* Si$_2$CGe (I$\bar{4}$2d, tetragonal), biaxial ε$_∥$ = -1%, (001) plane: LDA (remark: doubtful) hole conductivity effective mass (directional harmonic mean) 0.448 m_0
* Hf$_2$LaNaO$_6$ (I$\bar{4}$2m, tetragonal): mBJ hole conductivity effective mass (directional harmonic mean) 1.583 m_0
* ZnSiCl$_6$ (P$\bar{3}$, trigonal): PBEsol+D3(BJ) (remark: doubtful) hole conductivity effective mass (directional harmonic mean) 3.545 m_0
* Sc$_2$Ge$_2$S$_5$ (P$\bar{3}$m1, trigonal): vdW-DF-cx hole conductivity effective mass (directional harmonic mean) 0.486 m_0
* NbVO5 (Cm), -1.5% biaxial strain in the (001) plane: LAK (remark: doubtful) hole conductivity effective mass (directional harmonic mean) 2.349 m_0
* InSc$_2$YN$_4$ (R3m, rhombohedral), biaxial ε$_∥$ = -1.2%, (0001) plane: LDA hole conductivity effective mass (directional harmonic mean) 0.401 m_0
* TiHfO$_4$ (I$\bar{4}$m2, tetragonal): GGA-PBE hole conductivity effective mass (directional harmonic mean) 2.551 m_0
* LaBaLiTeO$_6$ (F$\bar{4}$3m, cubic), under an applied pressure of 4 GPa: GGA-PBEsol (remark: doubtful) hole conductivity effective mass (directional harmonic mean) 1.196 m_0
* CdBr2, sheet, on the lattice of CdCl2: r²SCAN hole conductivity effective mass (directional harmonic mean) 0.725 m_0
* SnTiMg$_2$O$_6$ (R3, rhombohedral), under biaxial strain of -3.6% in the (10$\bar{1}$0) plane, other dimensions fixed: GGA-PBEsol hole conductivity effective mass (directional harmonic mean) 1.737 m_0, energy difference ΔE with respect to the unstrained lattice 35.26 meV atom⁻¹, mean in-plane stress (negative in compression) -15.26 GPa
* Zn$_4$CdSe$_5$ (I$\bar{4}$m2, tetragonal), biaxial ε$_∥$ = -2.4%, (001) plane: GGA-PBE hole conductivity effective mass (directional harmonic mean) 0.201 m_0, energy difference ΔE with respect to the unstrained lattice 6.491 meV atom⁻¹, mean in-plane stress (negative in compression) -1.695 GPa
* MoHfLiNaO$_6$ (R3, rhombohedral): GGA-PBEsol hole conductivity effective mass (directional harmonic mean) 2.441 m_0
* CuAu-ordered InAlAs$_2$ (P$\bar{4}$m2, tetragonal), under uniaxial strain of +1.6% in the [110] direction, other dimensions fixed: GLLB-SC hole conductivity effective mass (directional harmonic mean) 0.161 m_0
* AlIn$_2$P$_2$As (P3m1, trigonal): r²SCAN hole conductivity effective mass (directional harmonic mean) 0.195 m_0, Voigt–Reuss–Hill shear modulus 36.46 GPa, Hill Young's modulus E$_H$ 93.31 GPa, elastic stiffness c11 125.2 GPa, elastic stiffness c12 45.14 GPa
* ordered InGa0.5Al0.5S3 (P-6m2): r²SCAN (remark: doubtful) hole conductivity effective mass (directional harmonic mean) 0.498 m_0
* AlPO$_4$ (I$\bar{4}$, tetragonal): GGA-PBEsol (remark: doubtful) hole conductivity effective mass (directional harmonic mean) 3.903 m_0, ν$_H$ 0.089 [expt.: AlPO4 (α-quartz type, P3121): Poisson's ratio = 0.09 (298 K, Hill average from single-crystal constants, ultrasonic pulse)]
* Zr$_2$SnPb$_3$O$_9$ (Cmmm, orthorhombic): GGA-PBEsol (remark: doubtful) hole conductivity effective mass (directional harmonic mean) 1.656 m_0
* K2Hg3Si2S8 (C2): GGA-PBEsol hole conductivity effective mass (directional harmonic mean) 0.762 m_0
* Na$_6$S$_5$O (P31m, trigonal), biaxial ε$_∥$ = +3.6%, (0001) plane: PBE+D3(BJ) (remark: doubtful) hole conductivity effective mass (directional harmonic mean) 2.505 m_0
* Mg$_2$CaSb$_2$ (P$\bar{3}$m1, trigonal), under uniaxial strain of +2.4% in the [1$\bar{1}$00] direction, other dimensions fixed: PBE+D3 hole conductivity effective mass (directional harmonic mean) 0.188 m_0, energy difference ΔE with respect to the unstrained lattice 3.140 meV atom⁻¹, axial stress under uniaxial loading (tensile positive) 1.948 GPa
* Mo$_4$SSe$_7$ (P3m1, trigonal), biaxial ε$_∥$ = +1%, (0001) plane: PBE+D3(BJ) hole conductivity effective mass (directional harmonic mean) 0.971 m_0, energy difference ΔE with respect to the unstrained lattice 2.441 meV atom⁻¹, mean in-plane stress (negative in compression) 2.188 GPa
* GeSiO4 (P2), -1% uniaxial strain along [001]: r²SCAN (remark: doubtful) hole conductivity effective mass (directional harmonic mean) 4.513 m_0
* cubic TiBaO$_3$ (Pm$\bar{3}$m, cubic), biaxial ε$_∥$ = -2%, (111) plane: LDA hole conductivity effective mass (directional harmonic mean) 1.103 m_0
* CaHgSnSe3 (P-6), on the lattice of CaHgGeSe3: GGA-PBE (remark: doubtful: the gap is so narrow that the bands may be inverted) hole conductivity effective mass (directional harmonic mean) 0.703 m_0